Σ5 (210)[001] symmetric tilt GB in CsCl-type NiAl with Co on Ni sites, 1.36 solute atoms per nm²
functional: DFT-r2SCAN
remark: the solute's site lies off the boundary plane; the functionals differ on the solute's moment
Co dopant magnetic moment: 1.06 μ_B